First-principles data

crystal & symmetry & method & remark & energy of mixing from PdCu2Al3 and AuCu2Al3 in the P4/mmm structure [meV/atom] \\
\hline
tetragonal PdAuCu4Al6 & I4/mmm & GGA-PBEsol & doubtful: the cell and its end members may not have kept one structure & 3.947 \\